Relaxed structures from a DFT study of Ni at the coincidence interface of Ru(0001) with N-terminated WC-type TaN(0001)

They can include metastable forms and reference structures, such as a clean host or a free molecule. Learned potentials proposed many of the starting structures, and made any amorphous part.

A periodic cell (N52NiRu95Ta39), relaxed in r2SCAN with the first 42 atoms held:
187
Lattice="10.8172 0 0 -5.4086 9.368 0 -5.4086 3.1227 22.3276" pbc="T T T"
Ta 5.382 3.135 19.034
Ta -2.513 3.827 19.01
Ta 0.411 4.533 19.034
Ta 3.305 5.283 19.022
Ta -4.585 6.02 19.01
Ta -1.65 6.718 19.01
Ta 1.244 7.453 19.029
Ta -6.669 8.159 19.029
Ta -3.723 8.896 19.034
Ta -0.824 9.621 19.022
Ta -8.732 10.321 19.029
Ta -5.82 11.028 19.022
Ta -2.916 11.767 19.061
N -2.916 5.522 20.111
N -0.888 3.342 20.158
N -5.817 4.856 20.158
N -0.02 6.228 20.165
N -4.975 7.676 20.165
N -2.042 8.367 20.158
N -9.161 12.029 20.165
N 2.049 4.13 20.273
N 2.893 6.957 20.268
N 0.831 9.142 20.268
N -7.063 9.834 20.268
N -4.194 10.517 20.273
N -1.194 11.285 20.273
Ru 2.553 5.537 21.945
Ru -0.228 10.146 21.945
Ru -5.663 10.25 21.945
Ru 3.923 3.107 22.012
Ru 1.165 3.283 22.012
Ru -6.988 7.843 22.005
Ru 1.131 7.888 22.005
Ru -8.298 10.202 22.005
Ru -3.017 10.175 22.012
Ru -4.207 3.129 22.051
Ru -1.509 3.239 22.06
Ru -5.596 5.445 22.06
Ru -2.916 5.522 22.095
Ru -0.198 5.599 22.051
Ru -4.342 7.836 22.051
Ru -1.642 7.881 22.06
Ru -2.916 5.523 1.738
Ru -0.22 0.833 1.797
Ru 2.486 0.839 1.803
Ru 5.209 0.836 1.792
Ru 7.915 0.833 1.755
Ru -1.56 3.182 1.754
Ru 1.144 3.187 1.801
Ru 3.849 3.174 1.803
Ru 6.574 3.169 1.763
Ru -0.214 5.548 1.761
Ru 2.491 5.534 1.792
Ru 5.198 5.519 1.756
Ru -4.288 7.85 1.759
Ru -1.566 7.867 1.754
Ru 1.14 7.879 1.755
Ru 3.834 7.855 1.752
Ru -0.201 2.398 3.906
Ru 2.493 2.399 3.94
Ru 5.198 2.4 3.912
Ru 7.915 2.394 3.898
Ru -1.56 4.744 3.87
Ru 1.142 4.742 3.909
Ru 3.839 4.735 3.909
Ru 6.551 4.738 3.873
Ru -2.919 7.087 3.872
Ru -0.209 7.095 3.888
Ru 2.486 7.087 3.912
Ru 5.189 7.078 3.895
Ru -4.268 9.426 3.91
Ru -1.565 9.435 3.906
Ru 1.147 9.433 3.911
Ru 3.85 9.417 3.914
Ru -1.558 3.184 6.043
Ru 6.559 3.179 6.048
Ru -2.916 5.525 6.024
Ru -0.214 5.533 6.046
Ru 5.2 5.524 6.046
Ru -4.272 7.864 6.049
Ru -1.566 7.866 6.042
Ru 1.142 3.19 6.068
Ru 3.85 3.179 6.074
Ru 2.492 5.535 6.066
Ru 1.144 7.872 6.056
Ru 3.839 7.867 6.053
Ru -5.623 10.204 6.071
Ru -2.918 10.204 6.073
Ru -0.202 10.207 6.066
Ru 2.496 10.202 6.056
Ru -1.564 4.747 8.144
Ru 6.552 4.739 8.144
Ru -2.918 7.083 8.142
Ru -0.207 2.392 8.18
Ru 2.482 2.396 8.22
Ru 5.203 2.389 8.197
Ru 7.912 2.386 8.172
Ru 3.838 4.748 8.188
Ru 1.145 4.759 8.196
Ru -0.207 7.097 8.163
Ru 2.489 7.093 8.209
Ru 5.186 7.087 8.166
Ru -4.292 9.436 8.2
Ru -1.556 9.432 8.184
Ru 1.144 9.434 8.21
Ru 3.867 9.432 8.215
Ru 3.882 3.116 10.232
Ru 6.629 3.139 10.227
Ru -1.476 3.231 10.221
Ru 5.209 5.426 10.228
Ru -2.916 5.522 10.184
Ru -0.221 5.622 10.221
Ru -4.341 7.818 10.222
Ru -1.659 7.905 10.22
Ru 1.193 3.289 10.263
Ru 2.518 5.494 10.324
Ru 3.853 7.804 10.298
Ru 1.081 7.891 10.293
Ni -5.634 10.225 10.331
Ru -3.034 10.222 10.285
Ru -0.291 10.206 10.343
Ru 2.565 10.248 10.31
N 4.202 1.916 12.018
N 2.053 4.099 12.029
N 2.904 6.944 11.984
N 0.817 9.126 11.983
N -7.083 9.833 11.982
N -4.173 10.546 11.997
N 7.034 2.662 12.114
N -0.876 3.342 12.112
N 5.004 4.849 12.127
N -0.017 6.186 12.12
N -4.962 7.707 12.107
N -2.046 8.364 12.122
N -2.914 5.516 12.16
Ta 2.495 2.393 13.22
Ta 1.246 7.443 13.236
Ta -6.674 8.164 13.233
Ta -3.729 8.902 13.245
Ta 2.077 10.316 13.236
Ta -5.83 11.023 13.23
Ta 5.383 3.128 13.263
Ta -2.513 3.822 13.264
Ta 0.415 4.531 13.265
Ta 3.31 5.284 13.257
Ta -4.583 6.024 13.26
Ta -1.652 6.713 13.266
Ta -0.822 9.611 13.254
N -3.754 2.635 14.74
N -0.837 3.339 14.741
N 2.073 4.069 14.729
N 4.973 4.81 14.745
N 0.003 6.237 14.741
N 2.901 6.963 14.712
N -4.998 7.691 14.736
N -2.068 8.412 14.743
N 0.833 9.125 14.712
N -7.075 9.836 14.708
N -4.156 10.564 14.718
N -1.256 11.292 14.728
N -2.917 5.521 14.755
Ta 2.492 2.397 16.141
Ta 5.398 3.122 16.142
Ta -2.501 3.833 16.138
Ta 0.413 4.551 16.142
Ta 3.318 5.28 16.139
Ta -4.585 6.006 16.137
Ta -1.663 6.723 16.139
Ta 1.245 7.443 16.135
Ta -6.662 8.163 16.133
Ta -3.743 8.888 16.137
Ta -0.833 9.609 16.138
Ta 2.078 10.323 16.134
Ta -5.826 11.039 16.131
N -3.751 2.633 17.538
N -0.832 3.338 17.535
N 4.971 4.808 17.536
N -2.917 5.521 17.521
N 0.002 6.241 17.539
N -4.999 7.688 17.537
N -2.07 8.416 17.535
N 2.071 4.069 17.56
N 2.899 6.964 17.555
N 0.835 9.132 17.555
N -7.072 9.836 17.553
N -4.154 10.564 17.558
N -1.258 11.296 17.56

A periodic cell (N52NiRu95Ta39), relaxed in r2SCAN with the first 42 atoms held:
187
Lattice="10.8172 0 0 -5.4086 9.368 0 -5.4086 3.1227 22.3276" pbc="T T T"
Ta 5.382 3.135 19.034
Ta -2.513 3.827 19.01
Ta 0.411 4.533 19.034
Ta 3.305 5.283 19.022
Ta -4.585 6.02 19.01
Ta -1.65 6.718 19.01
Ta 1.244 7.453 19.029
Ta -6.669 8.159 19.029
Ta -3.723 8.896 19.034
Ta -0.824 9.621 19.022
Ta -8.732 10.321 19.029
Ta -5.82 11.028 19.022
Ta -2.916 11.767 19.061
N -2.916 5.522 20.111
N -0.888 3.342 20.158
N -5.817 4.856 20.158
N -0.02 6.228 20.165
N -4.975 7.676 20.165
N -2.042 8.367 20.158
N -9.161 12.029 20.165
N 2.049 4.13 20.273
N 2.893 6.957 20.268
N 0.831 9.142 20.268
N -7.063 9.834 20.268
N -4.194 10.517 20.273
N -1.194 11.285 20.273
Ru 2.553 5.537 21.945
Ru -0.228 10.146 21.945
Ru -5.663 10.25 21.945
Ru 3.923 3.107 22.012
Ru 1.165 3.283 22.012
Ru -6.988 7.843 22.005
Ru 1.131 7.888 22.005
Ru -8.298 10.202 22.005
Ru -3.017 10.175 22.012
Ru -4.207 3.129 22.051
Ru -1.509 3.239 22.06
Ru -5.596 5.445 22.06
Ru -2.916 5.522 22.095
Ru -0.198 5.599 22.051
Ru -4.342 7.836 22.051
Ru -1.642 7.881 22.06
Ru -2.916 5.522 1.745
Ru -0.22 0.83 1.793
Ru 2.486 0.838 1.803
Ru 5.208 0.834 1.793
Ru 7.915 0.834 1.757
Ru -1.561 3.181 1.755
Ru 1.145 3.186 1.804
Ru 3.849 3.174 1.803
Ru 6.574 3.17 1.76
Ru -0.214 5.548 1.761
Ru 2.491 5.533 1.792
Ru 5.197 5.52 1.754
Ru -4.289 7.849 1.76
Ru -1.565 7.866 1.754
Ru 1.138 7.877 1.757
Ru 3.836 7.855 1.757
Ru -0.204 2.397 3.908
Ru 2.493 2.399 3.933
Ru 5.197 2.399 3.911
Ru 7.911 2.395 3.902
Ru -1.559 4.742 3.872
Ru 1.141 4.74 3.911
Ru 3.839 4.735 3.908
Ru 6.549 4.736 3.872
Ru -2.919 7.086 3.872
Ru -0.212 7.093 3.902
Ru 2.486 7.085 3.914
Ru 5.189 7.077 3.903
Ru -4.267 9.425 3.911
Ru -1.565 9.433 3.908
Ru 1.146 9.431 3.913
Ru 3.849 9.418 3.914
Ru -1.561 3.186 6.047
Ru 6.555 3.183 6.046
Ru -2.916 5.523 6.034
Ru -0.215 5.526 6.046
Ru 5.201 5.519 6.047
Ru -4.268 7.859 6.046
Ru -1.569 7.864 6.046
Ru 1.138 3.189 6.073
Ru 3.853 3.179 6.073
Ru 2.492 5.532 6.067
Ru 1.142 7.867 6.056
Ru 3.843 7.865 6.057
Ru -5.628 10.202 6.067
Ru -2.921 10.2 6.073
Ru -0.203 10.203 6.066
Ru 2.495 10.204 6.056
Ru -0.214 2.393 8.19
Ru 2.493 2.4 8.199
Ru 5.205 2.387 8.198
Ru 7.902 2.397 8.173
Ru 3.841 4.748 8.191
Ru -1.582 4.752 8.155
Ru 1.147 4.755 8.2
Ru 6.568 4.753 8.155
Ru -2.915 7.063 8.155
Ru -0.21 7.085 8.172
Ru 2.493 7.089 8.207
Ru 5.196 7.085 8.173
Ru -4.282 9.425 8.2
Ru -1.555 9.426 8.19
Ru 1.146 9.423 8.208
Ru 3.841 9.423 8.207
Ru 3.882 3.109 10.232
Ru -1.49 3.246 10.23
Ru 1.186 3.248 10.235
Ru 6.609 3.15 10.232
Ru 5.219 5.426 10.231
Ru -0.216 5.59 10.231
Ru -4.322 7.827 10.232
Ru -1.655 7.896 10.23
Ru -2.994 10.212 10.234
Ni -2.916 5.523 10.275
Ru 2.527 5.482 10.33
Ru 3.862 7.808 10.296
Ru 1.083 7.879 10.295
Ru -0.265 10.198 10.329
Ru -5.6 10.255 10.329
Ru 2.536 10.25 10.295
N 4.188 1.924 12.02
N 2.055 4.103 12.02
N 2.91 6.948 11.983
N 0.817 9.131 11.983
N -7.064 9.852 11.983
N -4.173 10.537 12.021
N 7.037 2.66 12.107
N -0.886 3.35 12.122
N 5.006 4.849 12.122
N -2.916 5.521 12.123
N -0.006 6.202 12.108
N -4.96 7.699 12.108
N -2.048 8.364 12.122
Ta 2.493 2.399 13.226
Ta 3.309 5.283 13.249
Ta 1.251 7.45 13.236
Ta -6.669 8.165 13.237
Ta -0.827 9.617 13.249
Ta 2.08 10.316 13.237
Ta -5.822 11.031 13.249
Ta 5.385 3.128 13.258
Ta -2.517 3.834 13.253
Ta 0.415 4.539 13.259
Ta -4.576 6.02 13.252
Ta -1.654 6.708 13.252
Ta -3.731 8.897 13.257
N -3.755 2.634 14.736
N -0.836 3.343 14.742
N 2.073 4.072 14.726
N 4.974 4.809 14.742
N -2.916 5.521 14.745
N 0.004 6.239 14.736
N 2.902 6.964 14.71
N -4.997 7.692 14.736
N -2.07 8.412 14.742
N 0.833 9.129 14.71
N -7.075 9.838 14.71
N -4.156 10.566 14.726
N -1.257 11.293 14.726
Ta 2.493 2.399 16.143
Ta 5.398 3.122 16.14
Ta -2.502 3.835 16.134
Ta 0.413 4.553 16.141
Ta 3.319 5.281 16.137
Ta -4.585 6.006 16.134
Ta -1.663 6.724 16.134
Ta 1.245 7.444 16.134
Ta -6.661 8.164 16.134
Ta -3.742 8.888 16.14
Ta -0.833 9.61 16.137
Ta 2.077 10.325 16.134
Ta -5.826 11.041 16.137
N -3.751 2.634 17.537
N -0.833 3.341 17.535
N 4.971 4.808 17.534
N -2.916 5.521 17.518
N 0.002 6.243 17.537
N -4.999 7.688 17.537
N -2.069 8.415 17.534
N 2.07 4.071 17.56
N 2.898 6.964 17.555
N 0.835 9.133 17.555
N -7.073 9.836 17.555
N -4.153 10.565 17.56
N -1.257 11.296 17.559

A periodic cell (N52NiRu95Ta39), relaxed in r2SCAN with the first 42 atoms held:
187
Lattice="10.8172 0 0 -5.4086 9.368 0 -5.4086 3.1227 22.3276" pbc="T T T"
Ta 5.382 3.135 19.034
Ta -2.513 3.827 19.01
Ta 0.411 4.533 19.034
Ta 3.305 5.283 19.022
Ta -4.585 6.02 19.01
Ta -1.65 6.718 19.01
Ta 1.244 7.453 19.029
Ta -6.669 8.159 19.029
Ta -3.723 8.896 19.034
Ta -0.824 9.621 19.022
Ta -8.732 10.321 19.029
Ta -5.82 11.028 19.022
Ta -2.916 11.767 19.061
N -2.916 5.522 20.111
N -0.888 3.342 20.158
N -5.817 4.856 20.158
N -0.02 6.228 20.165
N -4.975 7.676 20.165
N -2.042 8.367 20.158
N -9.161 12.029 20.165
N 2.049 4.13 20.273
N 2.893 6.957 20.268
N 0.831 9.142 20.268
N -7.063 9.834 20.268
N -4.194 10.517 20.273
N -1.194 11.285 20.273
Ru 2.553 5.537 21.945
Ru -0.228 10.146 21.945
Ru -5.663 10.25 21.945
Ru 3.923 3.107 22.012
Ru 1.165 3.283 22.012
Ru -6.988 7.843 22.005
Ru 1.131 7.888 22.005
Ru -8.298 10.202 22.005
Ru -3.017 10.175 22.012
Ru -4.207 3.129 22.051
Ru -1.509 3.239 22.06
Ru -5.596 5.445 22.06
Ru -2.916 5.522 22.095
Ru -0.198 5.599 22.051
Ru -4.342 7.836 22.051
Ru -1.642 7.881 22.06
Ru -2.916 5.523 1.738
Ru -0.221 0.832 1.791
Ru 2.486 0.839 1.801
Ru 5.209 0.835 1.792
Ru 7.917 0.833 1.755
Ru -1.56 3.184 1.758
Ru 1.145 3.189 1.802
Ru 3.849 3.175 1.802
Ru 6.574 3.172 1.761
Ru -0.214 5.549 1.762
Ru 2.49 5.536 1.791
Ru 5.198 5.52 1.755
Ru -4.288 7.851 1.766
Ru -1.567 7.869 1.755
Ru 1.14 7.881 1.757
Ru 3.834 7.858 1.756
Ru -0.2 2.4 3.906
Ru 2.493 2.403 3.934
Ru 5.198 2.403 3.909
Ru 7.91 2.397 3.892
Ru -1.558 4.745 3.87
Ru 1.141 4.744 3.909
Ru 3.84 4.738 3.908
Ru 6.549 4.74 3.871
Ru -2.921 7.091 3.871
Ru -0.209 7.099 3.886
Ru 2.488 7.088 3.914
Ru 5.186 7.078 3.89
Ru -4.266 9.431 3.911
Ru -1.565 9.437 3.907
Ru 1.148 9.438 3.913
Ru 3.849 9.421 3.916
Ru -1.559 3.19 6.048
Ru 6.559 3.188 6.048
Ru -2.915 5.528 6.02
Ru -0.214 5.538 6.04
Ru 5.201 5.527 6.049
Ru -4.274 7.863 6.048
Ru -1.566 7.87 6.039
Ru 3.836 7.887 6.041
Ru -5.638 10.201 6.044
Ru 2.512 10.202 6.039
Ru 1.139 3.196 6.073
Ru 3.855 3.187 6.068
Ru 2.492 5.538 6.066
Ru 1.142 7.875 6.056
Ru -2.92 10.206 6.072
Ru -0.205 10.211 6.067
Ru -1.561 4.757 8.143
Ru 6.556 4.75 8.145
Ru -2.919 7.088 8.143
Ru -0.216 2.382 8.186
Ru 2.498 2.415 8.194
Ru 5.204 2.398 8.195
Ru 7.92 2.385 8.163
Ru 1.147 4.767 8.194
Ru 3.842 4.751 8.194
Ru -0.209 7.101 8.161
Ru 2.497 7.113 8.202
Ru 5.174 7.108 8.17
Ru -4.306 9.429 8.187
Ru -1.557 9.434 8.187
Ru 1.164 9.436 8.2
Ni 3.846 9.434 8.2
Ru 3.883 3.116 10.235
Ru 6.638 3.142 10.215
Ru -1.484 3.251 10.219
Ru 1.189 3.261 10.227
Ru 5.221 5.439 10.231
Ru -2.912 5.531 10.191
Ru -0.216 5.622 10.221
Ru -4.335 7.829 10.225
Ru -1.656 7.91 10.223
Ru -2.991 10.222 10.204
Ru 2.523 5.494 10.33
Ru 3.836 7.843 10.302
Ru 1.078 7.905 10.278
Ru -0.273 10.209 10.332
Ru 2.568 10.241 10.283
Ru -5.589 10.265 10.388
N 4.192 1.92 12.018
N 2.056 4.094 12.013
N 2.937 6.938 11.977
N 0.817 9.125 11.983
N -7.053 9.834 11.969
N -4.201 10.53 12.007
N 7.027 2.668 12.112
N -0.882 3.348 12.126
N 5.008 4.84 12.121
N -0.01 6.188 12.117
N -4.95 7.691 12.115
N -2.049 8.355 12.127
N -2.913 5.518 12.163
Ta 2.493 2.392 13.218
Ta 1.256 7.444 13.231
Ta -6.663 8.158 13.242
Ta -0.825 9.609 13.249
Ta 2.085 10.309 13.228
Ta 5.382 3.121 13.262
Ta -2.513 3.817 13.259
Ta 0.42 4.531 13.263
Ta 3.311 5.277 13.251
Ta -4.582 6.016 13.262
Ta -1.646 6.709 13.267
Ta -3.731 8.895 13.259
Ta -5.826 11.03 13.258
N -3.753 2.628 14.736
N -0.836 3.338 14.746
N 2.073 4.066 14.726
N 4.974 4.806 14.743
N 0.007 6.236 14.739
N 2.904 6.96 14.71
N -4.996 7.688 14.739
N -2.067 8.409 14.744
N 0.836 9.124 14.707
N -7.077 9.834 14.712
N -4.155 10.562 14.725
N -1.257 11.288 14.726
N -2.915 5.517 14.756
Ta 2.493 2.395 16.141
Ta 5.398 3.119 16.141
Ta -2.502 3.831 16.138
Ta 0.414 4.55 16.143
Ta 3.319 5.278 16.137
Ta -4.584 6.003 16.138
Ta -1.661 6.721 16.139
Ta 1.246 7.441 16.133
Ta -6.662 8.161 16.135
Ta -3.742 8.886 16.142
Ta -0.832 9.607 16.137
Ta 2.077 10.321 16.133
Ta -5.825 11.038 16.14
N -3.751 2.632 17.538
N -0.833 3.339 17.536
N 4.971 4.806 17.535
N -2.916 5.519 17.521
N 0.004 6.241 17.538
N -4.999 7.687 17.538
N -2.069 8.414 17.535
N 2.071 4.068 17.559
N 2.898 6.962 17.555
N 0.835 9.131 17.554
N -7.073 9.834 17.555
N -4.152 10.563 17.56
N -1.257 11.294 17.559

A slab (N52NiRu95Ta39), relaxed in r2SCAN with the first 42 atoms held:
187
Lattice="10.8172 0 0 -5.4086 9.368 0 0 0 33.39" pbc="T T F"
Ta 4.583 0.255 13.347
Ta -0.413 1.661 13.347
Ta 8.302 3.828 13.335
Ta 3.303 5.285 13.347
Ta 6.23 6.021 13.335
Ta -1.652 6.719 13.335
Ta 7.492 0.954 13.354
Ta 2.491 2.4 13.387
Ta 5.381 3.136 13.359
Ta 0.409 4.535 13.359
Ta 1.243 7.454 13.354
Ta 4.147 8.16 13.354
Ta -3.725 8.898 13.359
N -2.918 5.523 14.436
N 7.064 2.662 14.49
N -0.89 3.343 14.483
N 4.998 4.857 14.483
N -0.022 6.229 14.49
N 5.84 7.677 14.49
N -2.044 8.369 14.483
N 9.161 0.468 14.593
N 1.214 1.15 14.598
N 4.213 1.919 14.598
N 2.047 4.132 14.598
N 2.891 6.958 14.593
N 0.83 9.143 14.593
Ru 2.39 0.808 16.337
Ru 5.179 0.779 16.27
Ru 7.926 0.835 16.33
Ru -0.256 0.883 16.27
Ru 3.921 3.108 16.337
Ru 1.163 3.284 16.337
Ru 2.551 5.538 16.27
Ru 3.827 7.844 16.33
Ru 1.129 7.889 16.33
Ru 6.608 3.131 16.376
Ru -1.511 3.24 16.385
Ru 5.219 5.446 16.385
Ru -2.918 5.523 16.42
Ru -0.2 5.601 16.376
Ru -4.344 7.837 16.376
Ru -1.644 7.882 16.385
N 9.145 0.488 6.51
N 1.241 1.208 6.515
N 4.154 1.928 6.515
N 7.064 2.649 6.506
N -0.841 3.37 6.507
N 2.074 4.09 6.515
N 4.987 4.812 6.507
N -2.919 5.531 6.499
N -0.006 6.25 6.507
N 2.907 6.972 6.511
N 5.818 7.695 6.507
N -2.087 8.412 6.507
N 0.825 9.133 6.511
Ta 4.567 0.24 7.512
Ta 7.479 0.962 7.509
Ta -0.422 1.685 7.512
Ta 2.49 2.402 7.523
Ta 5.399 3.124 7.512
Ta 8.312 3.844 7.501
Ta 0.411 4.561 7.512
Ta 3.324 5.283 7.512
Ta 6.235 6.008 7.501
Ta -1.67 6.725 7.501
Ta 1.243 7.444 7.509
Ta 4.155 8.17 7.509
Ta -3.749 8.891 7.512
N 9.148 0.476 9.092
N 1.248 1.2 9.099
N 4.152 1.922 9.1
N 7.063 2.636 9.089
N -0.834 3.356 9.09
N 2.074 4.076 9.1
N 4.981 4.8 9.09
N -2.918 5.522 9.081
N 0 6.241 9.089
N 2.905 6.964 9.092
N 5.819 7.689 9.089
N -2.083 8.41 9.09
N 0.828 9.126 9.092
Ta 4.573 0.242 10.469
Ta 7.484 0.959 10.468
Ta -0.419 1.676 10.469
Ta 2.491 2.4 10.486
Ta 5.4 3.123 10.469
Ta 8.315 3.838 10.456
Ta 0.411 4.558 10.469
Ta 3.319 5.282 10.469
Ta 6.233 6.005 10.456
Ta -1.667 6.724 10.456
Ta 1.243 7.445 10.468
Ta 4.155 8.164 10.467
Ta -3.746 8.887 10.469
N -2.918 5.522 11.846
N 9.152 0.469 11.89
N 1.253 1.197 11.896
N 4.152 1.93 11.896
N 7.067 2.638 11.869
N -0.836 3.344 11.866
N 2.067 4.074 11.896
N 4.972 4.809 11.866
N -0.003 6.244 11.869
N 2.897 6.965 11.89
N 5.817 7.686 11.869
N -2.072 8.415 11.866
N 0.832 9.134 11.89
Ru 1.137 1.635 18.401
Ru 3.83 1.61 18.401
Ru 6.528 1.604 18.411
Ru 9.247 1.62 18.406
Ru -0.201 3.959 18.438
Ru 2.504 3.955 18.409
Ru 5.185 3.953 18.438
Ru 1.161 6.295 18.41
Ru 3.847 6.306 18.404
Ru -0.213 8.642 18.406
Ru 2.49 8.646 18.39
Ru -2.921 8.66 18.441
Ru 5.191 8.67 18.41
Ru 7.893 3.961 18.452
Ru -1.561 6.298 18.453
Ru 6.548 6.31 18.453
Ru -0.216 0.848 20.541
Ru 5.188 0.831 20.542
Ru 7.897 0.84 20.529
Ru 2.5 5.519 20.541
Ru 1.138 7.862 20.53
Ru 3.846 7.867 20.53
Ru 2.482 0.842 20.573
Ru -1.567 3.186 20.558
Ru 1.146 3.185 20.564
Ru 3.844 3.171 20.564
Ru 6.551 3.175 20.559
Ru -2.918 5.522 20.572
Ru -0.21 5.528 20.567
Ru 5.2 5.519 20.566
Ru -4.277 7.865 20.559
Ru -1.57 7.861 20.558
Ru 1.132 1.619 22.71
Ru 3.847 1.619 22.71
Ru 6.545 1.618 22.71
Ru 9.252 1.617 22.706
Ru -0.215 3.959 22.705
Ru 2.49 3.963 22.707
Ru 5.195 3.959 22.705
Ru 7.898 3.959 22.708
Ru -1.564 6.304 22.712
Ru 1.141 6.31 22.705
Ru 3.837 6.31 22.701
Ru 6.544 6.306 22.711
Ru -2.919 8.648 22.706
Ru -0.21 8.648 22.702
Ru 2.489 8.644 22.697
Ru 5.19 8.647 22.704
Ru -0.22 0.834 24.842
Ru 2.488 0.84 24.837
Ru 5.195 0.834 24.843
Ru 7.898 0.837 24.832
Ru -1.572 3.18 24.845
Ru 1.156 3.191 24.82
Ru 3.821 3.19 24.818
Ru 6.55 3.18 24.845
Ru -2.921 5.524 24.839
Ru -0.214 5.522 24.836
Ru 2.488 5.503 24.813
Ru 5.19 5.522 24.835
Ru -4.272 7.865 24.837
Ru -1.568 7.866 24.836
Ru 1.135 7.871 24.842
Ru 3.842 7.87 24.842
Ru 1.141 1.646 26.876
Ru 3.838 1.646 26.876
Ru 6.559 1.613 26.887
Ru 9.238 1.611 26.888
Ru 5.171 3.949 26.872
Ru -0.19 3.952 26.873
Ni 2.49 3.963 26.861
Ru 7.898 3.961 26.881
Ru -1.583 6.314 26.881
Ru 1.159 6.293 26.873
Ru 3.817 6.291 26.873
Ru 6.56 6.314 26.882
Ru -2.923 8.629 26.884
Ru -0.215 8.646 26.883
Ru 5.193 8.646 26.882
Ru 2.49 8.659 26.885
